First-principles data

* (11$\bar{2}$0) NiCu$_{4}$Al$_{2}$ surface (space group R3m), slab thickness = 6.6 Å: DFT-LDA WF 4.39 eV
* RbPS3 (space group Immm), Sn substituting for P, 1 in 8: DFT (PBEsol) (remark: doubtful) net spin magnetisation per cell 0.193 μB, largest local magnetic moment (spin contribution) 0.045 μB
* Mg$_{2}$CdZnTe$_{4}$ (space group I$\bar{4}$2m): TASK calculated largest E$_{g}$ near the Fermi energy 2.913 eV, calculated occupied-unoccupied gap 2.913 eV
* LiSr$_{2}$RuO$_{6}$ (space group P2$_{1}$/c), potassium substitutional on strontium (K$_{\mathrm{Sr}}$), substitution level 1/8: r2SCAN+D3(BJ) average DOS within approximately ±0.4 eV of the Fermi level 0.352 states/eV per atom, spin polarization near the Fermi level 56.76 %, net spin magnetisation per cell 2.878 μB, largest local magnetic moment (spin contribution) 0.454 μB